DFT results

- LuIr<sub>7</sub> (Fm-3m, cubic): DFT (r2SCAN) calculated electronic band gap 0.0 eV
- alpha-Bi<sub>2</sub>O<sub>3</sub> (P2<sub>1</sub>/c, monoclinic): hybrid DFT (HSE06) calculated electronic band gap 3.4 eV; vs expt.: band gap 2.9 eV